Task: estimate the DFT-r2SCAN result for CaFrH3 [Pm-3m].
Answer: single-axis rms displacement u_rms (Fr, 298 K) 0.127 angstrom, single-axis rms displacement u_rms (Ca, 298 K) 0.108 angstrom and single-axis rms displacement u_rms (H, 298 K) 0.183 angstrom

Task: estimate the r2SCAN+U result for CoCrMnO4 [P4122].
Answer: single-axis rms displacement u_rms (Co, 298 K) 0.069 angstrom, single-axis rms displacement u_rms (Mn, 298 K) 0.062 angstrom, single-axis rms displacement u_rms (Cr, 298 K) 0.058 angstrom and single-axis rms displacement u_rms (O, 298 K) 0.071 angstrom

Task: estimate the DFT-r2SCAN result for Ba3Mn2S7 [I4/mmm].
Answer: single-axis rms displacement u_rms (Ba, 298 K) 0.109 angstrom, single-axis rms displacement u_rms (Mn, 298 K) 0.096 angstrom and single-axis rms displacement u_rms (S, 298 K) 0.118 angstrom

Task: estimate the DFT-r2SCAN result for NaBrO3 [P213].
Answer: single-axis rms displacement u_rms (Na, 298 K) 0.135 angstrom, single-axis rms displacement u_rms (Br, 298 K) 0.105 angstrom and single-axis rms displacement u_rms (O, 298 K) 0.140 angstrom

Task: estimate the r2SCAN+rVV10 result for ordered In0.5Al0.5Sb [R3m].
Answer: single-axis rms displacement u_rms (In, 298 K) 0.122 angstrom, single-axis rms displacement u_rms (Al, 298 K) 0.111 angstrom and single-axis rms displacement u_rms (Sb, 298 K) 0.108 angstrom

Task: estimate the r2SCAN+rVV10 result for Cl9Cs3Nb2 [P63/mmc].
Answer: single-axis rms displacement u_rms (Cs, 298 K) 0.154 angstrom, single-axis rms displacement u_rms (Nb, 298 K) 0.115 angstrom and single-axis rms displacement u_rms (Cl, 298 K) 0.146 angstrom

Q: What does r2SCAN+U give for CoLi2O4Si [Pna21]?
A: The single-axis rms displacement u_rms (Li, 298 K) is 0.103 angstrom, the single-axis rms displacement u_rms (Co, 298 K) is 0.081 angstrom, the single-axis rms displacement u_rms (Si, 298 K) is 0.068 angstrom and the single-axis rms displacement u_rms (O, 298 K) is 0.083 angstrom.

Q: What does r2SCAN+rVV10 give for Ho6MnTe2 [P-62m]?
A: The single-axis rms displacement u_rms (Ho, 298 K) is 0.090 angstrom, the single-axis rms displacement u_rms (Mn, 298 K) is 0.104 angstrom and the single-axis rms displacement u_rms (Te, 298 K) is 0.089 angstrom.

Task: estimate the DFT-r2SCAN result for fergusonite ErNbO4.
Answer: single-axis rms displacement u_rms (Er, 298 K) 0.064 angstrom, single-axis rms displacement u_rms (Nb, 298 K) 0.062 angstrom and single-axis rms displacement u_rms (O, 298 K) 0.081 angstrom

Q: What does DFT-r2SCAN give for spinel Co2MnS4?
A: The single-axis rms displacement u_rms (Co, 298 K) is 0.066 angstrom, the single-axis rms displacement u_rms (Mn, 298 K) is 0.081 angstrom and the single-axis rms displacement u_rms (S, 298 K) is 0.074 angstrom.

Task: estimate the r2SCAN+U result for LiCoPO4 [C2/c].
Answer: single-axis rms displacement u_rms (Li, 298 K) 0.124 angstrom, single-axis rms displacement u_rms (Co, 298 K) 0.073 angstrom, single-axis rms displacement u_rms (P, 298 K) 0.063 angstrom and single-axis rms displacement u_rms (O, 298 K) 0.081 angstrom

Task: estimate the r2SCAN+U result for F7FeSr2 [P21/c].
Answer: single-axis rms displacement u_rms (Sr, 298 K) 0.087 angstrom, single-axis rms displacement u_rms (Fe, 298 K) 0.077 angstrom and single-axis rms displacement u_rms (F, 298 K) 0.110 angstrom

Task: estimate the DFT-r2SCAN result for orthorhombic perovskite H3MgNa.
Answer: single-axis rms displacement u_rms (Na, 298 K) 0.141 angstrom, single-axis rms displacement u_rms (Mg, 298 K) 0.097 angstrom and single-axis rms displacement u_rms (H, 298 K) 0.168 angstrom

Q: What does DFT-r2SCAN give for M'-YTaO4 [P2/c]?
A: The single-axis rms displacement u_rms (Y, 298 K) is 0.063 angstrom, the single-axis rms displacement u_rms (Ta, 298 K) is 0.056 angstrom and the single-axis rms displacement u_rms (O, 298 K) is 0.076 angstrom.

Task: estimate the r2SCAN+U result for Cl9RbW3 [P-3].
Answer: single-axis rms displacement u_rms (Rb, 298 K) 0.217 angstrom, single-axis rms displacement u_rms (W, 298 K) 0.132 angstrom and single-axis rms displacement u_rms (Cl, 298 K) 0.163 angstrom

Q: What does r2SCAN+U give for Cr2MoO6Si [P1]?
A: The single-axis rms displacement u_rms (Cr, 298 K) is 0.061 angstrom, the single-axis rms displacement u_rms (Mo, 298 K) is 0.053 angstrom, the single-axis rms displacement u_rms (Si, 298 K) is 0.056 angstrom and the single-axis rms displacement u_rms (O, 298 K) is 0.067 angstrom.

Task: estimate the DFT-r2SCAN result for Cl4Li2Zn [Pnma].
Answer: single-axis rms displacement u_rms (Li, 298 K) 0.189 angstrom, single-axis rms displacement u_rms (Zn, 298 K) 0.136 angstrom and single-axis rms displacement u_rms (Cl, 298 K) 0.139 angstrom

Q: What does DFT-r2SCAN give for Fe2CuGe2 [Pmma]?
A: The single-axis rms displacement u_rms (Fe, 298 K) is 0.070 angstrom, the single-axis rms displacement u_rms (Cu, 298 K) is 0.096 angstrom and the single-axis rms displacement u_rms (Ge, 298 K) is 0.079 angstrom.

Task: estimate the r2SCAN+U+rVV10 result for Cs4Bi2MnCl12 [R-3m].
Answer: single-axis rms displacement u_rms (Cs, 298 K) 0.175 angstrom, single-axis rms displacement u_rms (Bi, 298 K) 0.121 angstrom, single-axis rms displacement u_rms (Mn, 298 K) 0.119 angstrom and single-axis rms displacement u_rms (Cl, 298 K) 0.185 angstrom

Task: estimate the r2SCAN+rVV10 result for CsDyTe3Zn [Cmcm].
Answer: single-axis rms displacement u_rms (Cs, 298 K) 0.158 angstrom, single-axis rms displacement u_rms (Dy, 298 K) 0.114 angstrom, single-axis rms displacement u_rms (Zn, 298 K) 0.132 angstrom and single-axis rms displacement u_rms (Te, 298 K) 0.115 angstrom

Task: estimate the DFT-r2SCAN result for Bi2MgO6Pd [P21/c].
Answer: single-axis rms displacement u_rms (Bi, 298 K) 0.076 angstrom, single-axis rms displacement u_rms (Mg, 298 K) 0.076 angstrom, single-axis rms displacement u_rms (Pd, 298 K) 0.056 angstrom and single-axis rms displacement u_rms (O, 298 K) 0.083 angstrom

Task: estimate the DFT-r2SCAN result for Ru3Al2B2 [Cmmm].
Answer: single-axis rms displacement u_rms (Ru, 298 K) 0.062 angstrom, single-axis rms displacement u_rms (Al, 298 K) 0.065 angstrom and single-axis rms displacement u_rms (B, 298 K) 0.072 angstrom

Q: What does DFT-r2SCAN give for ZrNi2Al5 [I4/mmm]?
A: The single-axis rms displacement u_rms (Zr, 298 K) is 0.055 angstrom, the single-axis rms displacement u_rms (Ni, 298 K) is 0.074 angstrom and the single-axis rms displacement u_rms (Al, 298 K) is 0.074 angstrom.

Task: estimate the r2SCAN+rVV10 result for MnNa6Te4 [P63mc].
Answer: single-axis rms displacement u_rms (Na, 298 K) 0.188 angstrom, single-axis rms displacement u_rms (Mn, 298 K) 0.138 angstrom and single-axis rms displacement u_rms (Te, 298 K) 0.149 angstrom

Q: What does r2SCAN+U give for Y2CoMnO6 [P21/c]?
A: The single-axis rms displacement u_rms (Y, 298 K) is 0.066 angstrom, the single-axis rms displacement u_rms (Co, 298 K) is 0.063 angstrom, the single-axis rms displacement u_rms (Mn, 298 K) is 0.054 angstrom and the single-axis rms displacement u_rms (O, 298 K) is 0.074 angstrom.

Task: estimate the r2SCAN+rVV10 result for AgRbSe4 [P212121].
Answer: single-axis rms displacement u_rms (Rb, 298 K) 0.170 angstrom, single-axis rms displacement u_rms (Ag, 298 K) 0.167 angstrom and single-axis rms displacement u_rms (Se, 298 K) 0.146 angstrom

Task: estimate the DFT-r2SCAN result for 21H-SiC [P3m1].
Answer: single-axis rms displacement u_rms (Si, 298 K) 0.050 angstrom and single-axis rms displacement u_rms (C, 298 K) 0.054 angstrom

Task: estimate the r2SCAN+rVV10 result for CsFeS2 [Immm].
Answer: single-axis rms displacement u_rms (Cs, 298 K) 0.166 angstrom, single-axis rms displacement u_rms (Fe, 298 K) 0.133 angstrom and single-axis rms displacement u_rms (S, 298 K) 0.158 angstrom

Q: What does r2SCAN+U+rVV10 give for MoO5P [P4/n]?
A: The single-axis rms displacement u_rms (Mo, 298 K) is 0.063 angstrom, the single-axis rms displacement u_rms (P, 298 K) is 0.065 angstrom and the single-axis rms displacement u_rms (O, 298 K) is 0.088 angstrom.

Task: estimate the r2SCAN+U result for CaMnO7P2 [P-1].
Answer: single-axis rms displacement u_rms (Ca, 298 K) 0.098 angstrom, single-axis rms displacement u_rms (Mn, 298 K) 0.086 angstrom, single-axis rms displacement u_rms (P, 298 K) 0.073 angstrom and single-axis rms displacement u_rms (O, 298 K) 0.096 angstrom

Task: estimate the DFT-r2SCAN result for Al2GeO5 [Cmcm].
Answer: single-axis rms displacement u_rms (Al, 298 K) 0.061 angstrom, single-axis rms displacement u_rms (Ge, 298 K) 0.055 angstrom and single-axis rms displacement u_rms (O, 298 K) 0.072 angstrom

Task: estimate the r2SCAN+rVV10 result for ordered BaSe0.5S0.5 [R-3m].
Answer: single-axis rms displacement u_rms (Ba, 298 K) 0.101 angstrom, single-axis rms displacement u_rms (Se, 298 K) 0.105 angstrom and single-axis rms displacement u_rms (S, 298 K) 0.107 angstrom